Calculated properties

## Ga1 Pt1 Zn1 (P-62m)
GGA-PBEsol results
atomic volume: 15 Å³/atom

## zinc-blende ZnSe (F-43m), +3.6% shear strain between [110] and [001]
Stillinger-Weber (force field) results
energy difference ΔE with respect to the unstrained lattice: 2.814 meV per atom
shear stress τ: 1.111 GPa

## Br5 I1 In1 La1 Na2 (P1)
GGA-PBEsol results
bulk modulus K: 15 GPa

## Pd2 Ta1 (Immm)
r²SCAN results
softest optical mode frequency at q = 0 (negative if unstable): 119.6 cm⁻¹
λe-ph: 0.528
electron mean free path (EMFP) at 300 K: 8.017 nm

## Na4Ta3NbO12 (Im-3m)
r²SCAN results
remark: doubtful
direction-averaged hole mass mh (harmonic mean): 1.601 m₀

## C3 Nb3 W1 (R3m)
r²SCAN+SOC results
formation energy from the elements: -0.5 eV per atom

## C2 Ti1 W2 (Immm)
HSE results
formation energy from the elements: -0.4 eV per atom

## ordered Sn0.25Si0.75 (Imm2), +1.6% uniaxial strain parallel to [001]
GGA-PBEsol results
atomic volume: 23 Å³/atom

## Au1 Co1 Te2 (P6_3/mmc)
GGA-PBEsol results
atomic volume: 23 Å³/atom

## Ge1 Pt1 Zr1 (F-43m), -4.5% biaxial strain parallel to (001), zero out-of-plane strain
DD-r²SCANH results
theoretical VBM–CBM gap: 1.7 eV

## hexagonal Co3N
WC results
magnetic moment per atom: 0.7 Bohr magnetons per atom

## Br5 Cl1 Ge1 Rb1 Sc1 (P1)
GGA-PBEsol results
remark: doubtful
direction-averaged hole mass mh (harmonic mean): 5.679 m₀

## Br4 Cl2 Rb2 Zr1 (C2/m), at the lattice parameters of Rb2TiCl2Br4
HSE results
theoretical smallest direct gap: 3.989 eV

## MgCu (Cmcm)
PET-OMAD-S (machine-learned potential) results
formation energy from the elements: 0.0 eV per atom

## V2NAs (P63/mmc)
GGA-PBEsol results
stiffness matrix element C33: 369.0 GPa
stiffness matrix element C44: 124.6 GPa
ν (Hill average): 0.299
aggregate compressional wave velocity VP: 7.213 km s⁻¹
transverse wave speed cT in a polycrystalline solid: 3.861 km s⁻¹
θD from elastic constants: 571.1 K

## ordered Al0.5In1.5SnS (C2)
HSE results
formation energy from the elements: -0.3 eV per atom